Simulation summary

* amorphous SiO2/HfO2 interface modified by a layer of cesium oxide: r2SCAN (remark: a learned potential made the glass) added thickness 3.97 Å, energy per cation from its crystalline oxide -1.59 eV
* amorphous SiO2/HfO2 with an oxide layer of 50% Ba and 50% Ti: r2SCAN (remark: a learned potential made the glass) added thickness 2.79 Å, energy per cation from its crystalline oxide -0.958 eV
* amorphous SiO2/HfO2 with an oxide layer of Ho: r2SCAN (remark: a learned potential made the glass) added thickness 2.47 Å, energy per cation from its crystalline oxide -0.033 eV
* amorphous SiO2/HfO2 with an oxide layer of 50% Lu and 50% Th: r2SCAN (remark: a learned potential made the glass) added thickness 2.80 Å, energy per cation from its crystalline oxide 0.341 eV
* a-SiO2/a-HfO2 interface with Nb–In oxide interlayer (cation ratio 75:25): r2SCAN (remark: a learned potential made the glass) added thickness 3.14 Å, energy per cation from its crystalline oxide 0.086 eV
* amorphous SiO2/HfO2 with an oxide layer of 75% Cs and 25% Ca: r2SCAN (remark: a learned potential made the glass) added thickness 3.43 Å, energy per cation from its crystalline oxide -1.37 eV
* a-SiO2/a-HfO2 interface with Ra–Po oxide interlayer (cation ratio 75:25): r2SCAN (remark: a learned potential made the glass) added thickness 3.54 Å, energy per cation from its crystalline oxide -1.12 eV
* a-SiO2/a-HfO2 interface with Nd–Nb oxide interlayer (cation ratio 75:25): r2SCAN (remark: a learned potential made the glass) added thickness 2.83 Å, energy per cation from its crystalline oxide -0.428 eV
* amorphous SiO2/HfO2 with an oxide layer of 50% Ba and 50% V: r2SCAN (remark: a learned potential made the glass) added thickness 3.33 Å, energy per cation from its crystalline oxide -1.25 eV
* amorphous SiO2/HfO2 with an oxide layer of 75% La and 25% Ce: r2SCAN (remark: a learned potential made the glass) added thickness 2.96 Å, energy per cation from its crystalline oxide -0.320 eV
* a-SiO2/a-HfO2 interface with Ba–Y oxide interlayer (cation ratio 75:25): r2SCAN (remark: a learned potential made the glass) added thickness 2.96 Å, energy per cation from its crystalline oxide -1.12 eV
* amorphous SiO2/HfO2 interface modified by a layer of aluminum oxide: r2SCAN (remark: a learned potential made the glass) added thickness 1.96 Å, energy per cation from its crystalline oxide 0.407 eV